Computed values

According to DD-r2SCAN + one-dimensional multiphonon theory with HSE06 coupling, the calcium–vacancy complex (Ca$_\text{Al}$–V$_\text{Al}$) in wurtzite AlN [P6$_{3}$mc, #186] (net spin 2 μB at charge +2 and 1 μB at charge +1) (remark: the same atoms are lower as another defect; such values missed their lab check badly, and real capture can be far faster) has a direct NMP hole capture cross section, 300 K, charge state +1 of 1.6e-18 cm².